Crystal, Symmetry, System, Functional, Remark, Result, experimental value
Sn1 Te2 Zn1, "P4/mmm, no. 123", -, LDA (VWN), -, computed VBM–CBM gap 0.0 eV, -
C54 TiSi2, Fddd, "(001) surface, 10.7 Å film", PBE+rVV10L, -, E_vac − EF 3.8 eV, TiSi2 (Fddd): work function = 3.95 eV
ScInO3, C2/m, "(100) surface, 17.3 Å film", LDA, doubtful: it includes the strain energy of another functional's geometry, surface formation energy 1.3 J m-2, -
WSTe, P-3m1, "sheet, 3 layers", HSE06@PBE, doubtful, ionisation energy 5.2 eV, -
YScInN3, C2/m, "(100) surface, 9.8 Å film", PBEsol, -, electron affinity χ 2.5 eV, -
MnS2, Pa-3, "(001) surface, 11.0 Å film", MACE-MPA-0 (machine-learned potential), -, surface formation energy 0.8 J m-2, -
PbSi3C3Sn, -, "P substituting for C (site 1 of 3) in a sheet, 16.7% P", r²SCAN, doubtful, E_vac − EF 4.1 eV, -
In3 N7 Sc4, "C2/m, no. 12", "V_Sc^× (site 1 of 2), 42-atom cell", PBE, -, max. atomic spin moment ms 0.245 μ_B, -
Sr2MgWO6, I4/m, "(100) surface, 11.1 Å film", PBEsol, -, electron affinity χ 3.6 eV, -
Hg1 Mg1 Se1 Te1, "R3m, no. 160", "(11-20)-oriented surface, 11.2 Å film", PBE, -, mean distance to the closest neighbouring atom 2.669 angstrom; film thickness t from the outermost nuclear positions 9.863 angstrom; minimum interatomic distance 2.550 angstrom, -
H3 O9 P3 Sc2, "P63/m, no. 176", "V_H^×, 34-atom cell", PBE, -, mean radial shift ⟨Δr⟩ of the defect's first neighbours (negative if inward) -0.010 angstrom; maximum displacement of a host atom from its unrelaxed position 0.018 angstrom, -
B1 Cr1, "Cmcm, no. 63", "(001)-oriented surface, 11.6 Å film", PBEsol, -, density of electronic states g(E) within roughly 0.2 eV on either side of the Fermi level 0.727 states/eV per atom; near-EF spin polarization 7.47 %, -
NiCu, C2/m, "(110) surface, 4.7 Å film", r²SCAN, doubtful: it includes the strain energy of another functional's geometry, surface formation energy 2.3 J m-2, -
Al1 In1 La2 N12 Sc8, "C2/m, no. 12", -, PBEsol, doubtful: the cell and its end members may not have kept one structure, enthalpy of mixing ΔH_mix from the C2/m end members LaSc4InN6 and LaSc4AlN6 2.446 meV atom⁻¹, -
MnCoPdNi, Pmm2, "(110) surface, 6.3 Å film", BLYP, doubtful: it includes the strain energy of another functional's geometry, surface formation energy 1.3 J m-2, -
TaSe2, -, "Cl substituting for Se in a sheet, 4.17% Cl", LDA, -, E_vac − EF 5.6 eV, -
Ge1 Si1 Sn2, "R3m, no. 160", "In_Ge, 14.3% In", LDA, -, lattice parameter a 4.208 angstrom; lattice constant c 21.31 angstrom; average distance from the impurity site to the 4 nearest atoms 2.660 angstrom; change in average atomic volume 0.692 %, -
Ag3 As1 Ca3 Sb2, "P-62m, no. 189", -, PBE, doubtful: it includes the strain energy of another functional's geometry, formation energy per atom -0.7 eV/atom, -
GeSiO4, C2221, -, PET-MAD-S 1.6 (machine-learned potential), -, atomic volume 14 Å³ per atom, -
SrCa2F6, -, "(110) film, about 10 Å thick ({111} on the underlying cubic axes), with Br for the outermost F", LDA, -, electron affinity χ 3.9 eV, -
Mo1 S1 Te1, -, ultrathin sheet, PBE, doubtful, ionisation energy 5.9 eV, -
Al1 O3 Sc1, "C2/m, no. 12", "(001)-oriented surface, 11.5 Å film", PBEsol, -, ionisation energy 6.5 eV, -
Ge9 Sn1, "Cm, no. 8", -, PBE, -, lattice parameter a 13.72 angstrom; cell parameter along the b axis 4.147 angstrom; lattice constant c 10.14 angstrom, -
Co2 Fe3 Ni1, "Cmmm, no. 65", "(010)-oriented surface, 17.5 Å film", RPBE, -, E_vac − EF 4.3 eV, -